Computed values

[r²SCAN+rVV10] GeTa4Te4 in Ibam, No. 72: net magnetic moment = 0.00 μB per atom